Calculated properties

hydroxylated α-cristobalite SiO₂(101) (single silanols, 4.9 OH/nm²), C atom (in a molecule with no bond to the surface; bonded to H, O and C) of intact adsorbed butanal, adsorbed at a surface density of 0.61 × 10¹⁴ per cm²; PBEsol ΔSCF on r²SCAN+rVV10 geometries (remark: its lab check passed, but had no case like this; at best metastable, as a reacted form is lower; less sure, as electrons probably drifted into a level that the hole pulls down); core-level C 1s binding energy (from the vacuum level of the adsorbate-free surface, calibrated to one measured line) 293.84 eV
hydroxylated monoclinic HfO2(-111), with 2.3 terminal OH and 2.3 bridging OH per nm², C atom (in C2H3O2; bonded to 2 O and C) of reacted acetic acid (split into C2H3O2 (on Hf) and H (on O)), coverage 0.76 per nm²; r²SCAN ΔSCF on r²SCAN+rVV10 geometries (remark: its lab check passed, but had no case like this; other products may be lower; less sure, as electrons probably drifted into a level that the hole pulls down); core-level C 1s binding energy (from the vacuum level of the adsorbate-free surface, calibrated to one measured line) 293.95 eV